Calculated properties

PBEsol ΔSCF on r2SCAN+rVV10 geometries run on Cl–Si(100)(2×1) with one Si–Cl bond per dimer atom, surface Cl atom (bonded to Ti of the adsorbate; 0.8 Å below the adsorbate-free surface's top heavy atom) beside reacted Ti(OMe)4 (turned into C4H12ClO4Ti (with Cl from the slab, on Si)), coverage 0.85 per nm² (remark: its lab check passed, but had no case like this; other products may be lower) finished: Cl 2p3/2 BE (vs. E_vac of the adsorbate-free surface, one-point calibration to experiment) = 203.53 eV
LAK on r2SCAN geometries run on amorphous In-Ga-Zn oxide (In:Ga:Zn = 10:1:1), O atom (bonded to 2 In, 1 Ga and 1 Zn at 1.91 to 2.16 Å), defect-free, quenched sample 5 (remark: such values missed their lab check; a learned potential made the glass) finished: C_Q(¹⁷O) = 3.42 MHz
r2SCAN on r2SCAN+rVV10 geometries run on hydroxylated monoclinic HfO2(-111), with 2.3 terminal OH and 2.3 bridging OH per nm², surface O atom (bonded to 3 Hf, and to Si of the adsorbate; 1.4 Å below the adsorbate-free surface's top heavy atom) beside intact adsorbed SiH3(NEt2), coverage 0.76 per nm² finished: ground-state Bader charge of O = -1.46 e, Bader charge on O in the core-hole state, including the charge of the hole = -0.89 e
TASK run on interstitial hydrogen near the interface between amorphous Al2O3 and monolayer MoS2, 1.0 Å into the amorphous Al2O3 from interface 1, bonded to 1 O at charge +1, bonded to 1 S at charge -1 (remark: one site in one model; one charge is only metastable; not converged with the cell's size; its depth differs with its charge; the same calculation in HSE06 missed its lab check) finished: (+1/-1) charge transition level above the VBM of monolayer MoS2 = 2.71 eV
HSE06 on r2SCAN geometries run on amorphous indium-gallium oxide (2:1 In:Ga), In atom (with a share of the trapped electrons; neighbours O at 2.06, 2.08, 2.29, 2.29 and 2.55 Å; nearest metal In at 2.83 Å; 2.67 Å from the defect) at interstitial H (charge -1; as a hydroxyl; nearest metals Ga at 2.5 Å, In at 2.6 Å, In at 2.7 Å, Ga at 2.8 Å and In at 3.5 Å) (remark: such values missed their lab check, which had only other elements; a learned potential made the glass; it may ionize in a larger cell; metals trap two of the electrons, and in HSE06 such forms are almost never as stable as charge +1) finished: ¹¹⁵In C_Q = 370 MHz, electric-field-gradient (EFG) asymmetry η = 0.61
DD-PBE0 on HSE06 geometries run on monoclinic ZrO2 in P21/c, Al on Zr's site next to a vacancy of O, charge +2, spin 1/2, on the O site with 3 Zr at a mean 2.09 Å, about C1 symmetry, nucleus: Al with 5 O at 1.85 to 1.91 Å, part of the defect, 1.86 Å from the atom with the most spin finished: ²⁷Al CQ = 5.32 MHz, Voronoi atomic spin population ρ = -0.009 electrons
PBEsol ΔSCF on r2SCAN+rVV10 geometries run on bare (10-10) facet of hexagonal wurtzite ZnO, surface Zn atom (bonded to 3 O, and to C of the adsorbate; 0.2 Å above the adsorbate-free surface's top heavy atom) beside the adsorbed product of the step AlMe3 → AlMe2* + Me*, coverage 0.75 per nm² (remark: its lab check passed, but had no case like this; the product may have lower forms) finished: EB(Zn 2p3/2) − EB(substrate Zn 2p3/2) = -0.07 eV
DD-RSH-CAM run on rhombohedral Bi2Te3 in No. 166, Mn-for-Bi substitution (Mn_Bi) (remark: a further charge may be stable; this method missed its lab check) finished: most positive thermodynamically stable charge state = 0.00 e, minimum stable charge state = -1 e